First-principles data

Calculations on rock-salt zirconium nitride ((111)-oriented single crystal, current direction [10$\bar{1}$], completely diffuse boundary scattering at the surfaces) with r²SCAN + a Boltzmann size-effect model (remark: not checked against measurements; its bulk resistivity comes from a calculation that missed its lab check; the phonons aren't converged) yield a ρ$_{film}$ (5 nm, 295 K) of 21.3 μΩ cm, a ρ$_{film}$ (10 nm, 295 K) of 17.5 μΩ cm and a ρ$_{film}$ (20 nm, 295 K) of 15.7 μΩ cm.
Calculations on gaseous WCpH2⁻ (triplet, anion of: (cyclopentadienyl)dihydridotungsten) with ωB97X-D3(BJ) yield an angle subtended at W by two H atoms of 98 deg.
Calculations on the reaction RuCp2 → C10H9Ru* + H* (by C-H scission, on the surface's metal atoms; RuCp2 = bis(cyclopentadienyl)ruthenium) at a full inhibitor layer of bis(dimethylamino)dimethylsilane (bound by SiMe2(NMe2)2 → SiC4H12N* + C2H6N*; 1.1 per nm²) on bare TiN(100) (1.78 nm² cell) with r²SCAN+rVV10 yield a q$_{Bader}$ of the reacting Ti atom at the transition state of 1.83 e, a q$_{Bader}$ of the reacting C atom at the transition state of -0.29 e and a q$_{Bader}$ of the reacting H atom at the transition state of -0.21 e.
Calculations on the reaction Co(tmeda)Cl2(g) + 3 Si2Cl6(g) → CoSi(s) + tmeda(g) + 5 SiCl4(g) (tmeda: tetramethylethylenediamine) with rev-vdW-DF2 (remark: this method missed its lab check, putting depositions too far uphill) yield a reaction energy without zero-point or thermal corrections of -2.34 eV, a ΔG at 200 °C with each gas at 1 bar of -3.50 eV, a ΔG at 300 °C with each gas at 1 bar of -3.69 eV and a ΔG at 400 °C with each gas at 1 bar of -3.88 eV.
Calculations on W(CO)6 adsorbed on amorphous InGaZnO4 with 6.9 OH per nm² (coverage 0.86 per nm², intact) with HSE06-D3//r²SCAN+rVV10 (remark: not checked against measurements; one small patch, and a learned potential made the glass; the surface is metastable, as it has a lower form) yield an electronic adsorption energy ΔE$_{ads}$, exothermic negative of -0.83 eV.
Calculations on MoO2Cl2 adsorbed on a full inhibitor layer of pyrrole (bound by pyrrole + OH* → C4H4N* + H2O; 2.7 per nm²), less one molecule per cell, on amorphous Al2O3 with 7.2 OH per nm² (1.11 nm² cell) with transition-state theory on optB88-vdW//r²SCAN+rVV10 (remark: not checked against measurements; one patch of a glass that a learned potential made; the slab has a lower form; with estimated vibrations) yield an activation energy for molecular desorption from the Arrhenius equation at 400 °C of 1.09 eV, a decadic logarithm of the molecular desorption rate constant in s⁻¹ at 250 °C of 6.8, a decadic logarithm of the molecular desorption rate constant in s⁻¹ at 400 °C of 9.2 and a decadic logarithm of the molecular desorption rate constant in s⁻¹ at 550 °C of 10.6.
With r2SCAN meta-GGA, we obtain for the C vacancy ($\mathrm{V_{C}}$) in 4H-silicon carbide (polytype 4H, defect charge 0, C position with 4-fold Si coordination at 1.89 Å) (remark: such values missed their lab check; the frozen core may make Si's shifts 10 to 20% too large) a Si 2p binding energy shift from the defect-free crystal in the initial-state approximation, for one atom 1.8 Å from the defect centre (lower value of 2 site types at this distance) of 0.12 eV, an initial-state Si 2p core-level binding energy shift relative to the pristine crystal for an atom 1.8 Å from the defect center (higher value of 2 inequivalent site types at that distance) of 0.18 eV, an average change in silicon 2p binding energy from its perfect-crystal value for 2 atoms 1.9 Å from the defect center (initial-state approximation) of 0.17 eV and an average change in silicon 2p binding energy from its perfect-crystal value for 2 atoms 4.7 Å from the defect center (initial-state approximation) of 0.20 eV.
With ωB97M-V//r²SCAN+rVV10, we obtain for an inhibitor layer of isopropanol (bound by iPrOH → C3H7O* + H*, opening a bond of the surface) on amorphous Si3N4 with 4.3 NH2 and 4.3 NH per nm² (1.16 nm² cell) (remark: r2SCAN+rVV10 missed its lab check on layers' densities and losses; one more molecule would fit; one patch of a glass that a learned potential made; sensitive to the site; the slab has a lower form; this layer may not form) a saturation uptake per unit area, until sites run out or further molecules gain over 0.8 eV less than the first of 1.7 molecules per nm².